Calculated properties

| Compound | Symmetry | Method | Energy of formation [eV per atom] |
|---|---|---|---|
| LiAgMnF6 | P-3 | PBE+U | -2.37 |